DFT results

C$_{16}$H$_{20}$O$_{2}$ (P$\bar{1}$) | r2SCAN+rVV10 | energy separation between the two highest valence bands: 1.12 eV
HgTiTeO$_{6}$ (P$\bar{3}$1c) | r²SCAN | energy separation between the two highest valence bands: 0.37 eV
CsRbSnI$_{4}$ (I4mm) | r2SCAN+rVV10 | energy separation between the two highest valence bands: 1.61 eV
MgAs2 (P21/c) | r2SCAN+rVV10 | energy separation between the two highest valence bands: 0.00 eV
Bi$_{2}$W$_{2}$O$_{9}$ (Pbcn) | r²SCAN | energy separation between the two highest valence bands: 0.00 eV
Tl$_{4}$AlF$_{7}$ (C2/m) | r2SCAN+rVV10 | energy separation between the two highest valence bands: 0.12 eV
Rb$_{2}$BaZn$_{2}$S$_{4}$ (C2/m) | r2SCAN+rVV10 | energy separation between the two highest valence bands: 0.12 eV
Na4PbS4 (P-421c) | r²SCAN | energy separation between the two highest valence bands: 0.00 eV